Computed values

tetragonal Ac2HgO2 (space group I4/mmm, #139) was studied in r²SCAN+rVV10, where its density of states at the Fermi level with spin-orbit coupling equals 0.35 per eV per atom.